DFT results

formula & symmetry & case & method & remark & result \\
\hline
Ta4CoC2(023) & #63 & non-spin-polarized & r²SCAN & - & work function 4.0 eV \\
tetradymite Bi2Te2S & - & - & rev-vdW-DF2 & - & formation energy -0.3 eV per atom \\
Ra4Zr3TiO12 & #123 & - & r²SCAN & - & density 7.94 g/cm³; energy above competing phases 14 meV/atom; cohesive energy 6.53 eV/atom \\
BaSbSe2F & P-1 & - & DD-RSH-CAM with spin-orbit coupling & - & calculated band gap 2.2 eV \\
In4Te3(011) & #58 & - & r2SCAN+rVV10 & perhaps lowered by a distortion & surface energy 0.4 J/m² \\
ScZnGe & #194 & - & r²SCAN & - & resistivity at 300 K 32 μΩ cm \\
Li3Ni5O10 & #1 & - & r2SCANh & - & formation energy -1.4 eV per atom \\
ZrMo3N4 & #221 & - & GGA-PBEsol & - & formation energy -0.6 eV per atom \\
Cu2CoO4 & #227 & - & r2SCAN+U & - & free path beyond which half of the heat is carried at 300 K by the Boltzmann equation in r2SCAN+U 202.0 nm; share of the heat-carrying phonons' scattering that is by four-phonon collisions at 300 K by the Boltzmann equation in r2SCAN+U 4.0 % \\
Sm2Fe4Co13 & #160 & - & r²SCAN & - & ratio of the second-greatest to the greatest of the three principal plasma energies 0.94; share of sunlight that a flat surface absorbs 37 %; transmittance of daylight through a film 10 nm thick 18 %; plasmonic quality −ε1/ε2 at 633 nm 0.04; reflectance at 633 nm 58 %; contrast of the reflectance between polarisations at 633 nm 0 points \\
PbPr2Se4 & #122 & - & r2SCAN+rVV10 & - & bulk modulus 66 GPa \\
La2Rh4In3 & #64 & - & r²SCAN & - & resistivity at 300 K 82 μΩ cm \\